First-principles data

formula, symmetry, case, functional, remark, substitution energy [eV]
CuFeBr3I, No. 1, "S_Br (site 2 of 3), site fraction 1/12", MACE-MPA-0 (machine-learned potential), -, 1.10
Ba2Cd2Sb3, No. 12, "Zn_Cd (site 1 of 2), site fraction 1/8", DFT-r2SCAN, -, 0.28
orthorhombic indium(II) sulfide, -, "Pt_In, site fraction 1/16", DFT-r2SCAN, doubtful, 2.43
SrSnGeO5, No. 15, "Pb_Sn, site fraction 1/4", DFT-HSE06, -, 2.87
D88 Zr5Si3, -, "Cd_Zr (15-fold site), site fraction 1/20", DFT-PBEsol, -, 1.89
MgHg3Se2Te2, No. 25, "Ga_Hg (next to 2 Se and 2 Te), site fraction 1/12", MACE-MPA-0 (machine-learned potential), -, -0.32
La2Rh3CuAl4, No. 115, "Ag_Rh (4-fold site), site fraction 1/12", SevenNet-l3i5 (machine-learned potential), -, 1.18
ZrTiIr, No. 12, "Hf_Zr, site fraction 1/12", MS1, doubtful: it includes the strain energy of another functional's geometry, 0.04